First-principles data

According to DFT-r2SCAN, Nb4TaSi3 [I4/mcm] has a density of electronic states g(E) within roughly 0.4 eV on either side of the Fermi level of 0.514 states/eV per atom.
According to DFT-HSE06, the (100) surface of FeCaPN [P4/nmm] (film 5.4 angstroms in thickness) has a calculated energy gap of 0.00 eV.
At the DFT-r2SCAN level, Al2La3I2 [P-1] shows a density of electronic states g(E) within roughly 0.4 eV on either side of the Fermi level of 0.602 states/eV per atom.
According to DFT-PBEsol, an iron atom occupying a cobalt lattice site in AlCoMn2 [P4mm] (1 out of 8) (remark: doubtful) has a density of electronic states g(E) within roughly 0.4 eV on either side of the Fermi level of 0.723 states/eV per atom, a near-EF spin polarization of 50.00 %, a total magnetization of the cell of 16.28 μB and a highest spin moment of any atom of 2.060 μB.
At the HSE06+D3(BJ) level, Hf3SSe2Te3 [R3] (remark: doubtful: it includes the strain energy of another functional's geometry) shows an enthalpy of formation of -1.29 eV atom⁻¹.
At the MACE-MPA-0 (machine-learned potential) level, GaAgCa2N [P21/m] shows an average volume per atom of 20.1 Å3/atom.
At the DFT-PBEsol level, the (010) surface of La6PAs5 [C2/m] (film 6.5 angstroms in thickness) shows a vacuum work function of 3.40 eV.
At the DFT-r2SCAN level, FeO [Fm-3m] shows an a-axis lattice constant of 4.266 angstrom, a ρ_calc of 6.145 g/cm^3, an average nearest-neighbor distance ⟨dNN⟩ of 2.133 angstrom and a mean Fe–neighbor distance (6 nearest neighbors) of 2.133 angstrom. When FeO (Fm-3m) is measured, a = 4.3 Å (wustite, NaCl type, Fe-deficient, Fe0.83-0.95O) and the density is 5700 kg/m³ (cubic, 298 K).
According to DFT-r2SCAN, a copper atom occupying a cobalt lattice site in CoLaAs2 [C2/m] (1 out of 8) has an average bond length at the dopant site (4 nearest neighbors) of 2.455 angstrom.
At the DFT-HSE06 level, a neutral missing magnesium atom in AuMgCa2 [P4/mmm] (32-atom supercell, referenced to the pure elements) (remark: doubtful: it includes the strain energy of another functional's geometry) shows a defect formation enthalpy ΔHf of 0.56 eV.
According to DFT-HSE06, Na5SbO5 [C2/m] has an average volume per atom of 13.1 Å3/atom.
At the DFT-r2SCAN level, the (110) surface of FePt4Pd [P4/mmm] (5.8 Å film) shows a vacuum work function of 5.23 eV.
At the mTASK level, the (11-20) surface of Au2SbTe [R-3m] (4.0 Å film) (remark: doubtful) shows a density of electronic states g(E) within roughly 0.2 eV on either side of the Fermi level of 0.283 states/eV per atom.
According to DFT-r2SCAN, a neutral missing phosphorus atom (next to 1 B) in Ga2BP3 [P3m1] (24-atom supercell, referenced to the pure elements) has a defect formation enthalpy ΔHf of 3.21 eV.
At the DFT-PBEsol level, Zn2HgS3 [Cmc21] shows a direction-averaged hole mass mh (harmonic mean) of 0.305 mₑ, a Voigt–Reuss–Hill shear modulus of 26.99 GPa, a polycrystalline Young's modulus (Hill) of 71.98 GPa, a highest Gamma-point phonon wavenumber of the calculated cell of 330.2 cm⁻¹, a polycrystalline Poisson's ratio ν (Hill average) of 0.333 and a longitudinal sound velocity vl (polycrystalline) of 4.379 km s⁻¹.
At the DFT-r2SCAN level, the (110) surface of NiPd2Co2 [I4mm] (film 5.5 angstroms in thickness) shows a density of electronic states g(E) within roughly 0.2 eV on either side of the Fermi level of 0.900 states/eV per atom, a near-EF spin polarization of -66.81 % and a highest spin moment of any atom of 2.199 μB.
At the DFT-HSE06 level, a neutral missing nitrogen atom (site 1 of 4) in ordered Ga0.75Al0.25N [Fmm2] (32-site supercell) shows a mean radial shift ⟨Δr⟩ of the defect's first neighbours (negative if inward) of -0.036 angstrom and a maximum host-atom displacement of 0.133 angstrom.
According to HSE12+SOC, a (010) film of Au2La3As4 (thickness ≈ 8 Å, indices referred to the ordered cell, Bi substituted for the outermost As) has a vacuum work function of 4.18 eV.
At the DFT-PBEsol level, AgIrMoW [Pmma] (remark: without LO-TO splitting) shows a highest phonon wavenumber at q = 0 (without LO–TO splitting) of 237 cm⁻¹.
According to MS-PBEl, the (110) surface of RuTa5 [P4/mmm] (film 4.5 angstroms in thickness) (remark: doubtful: it includes the strain energy of another functional's geometry) has a specific surface energy of 2.66 J/m^2.
At the PET-OMat-S (machine-learned potential) level, the (101) surface of AlCr5 [P4/mmm] (film 8.2 angstroms in thickness) shows a specific surface energy of 2.84 J/m^2.
According to DFT-PBEsol, CoNi2Cu2 [C2] has a net magnetization of 0.50 Bohr magnetons per atom.
According to HSE12, the (110) surface of KAuC2 [P4/mmm] (14.9 Å film) has a calculated energy gap of 3.10 eV.
According to MS2, Ti3Se [Pm-3n] (remark: doubtful: it includes the strain energy of another functional's geometry) has an enthalpy of formation of -0.38 eV atom⁻¹.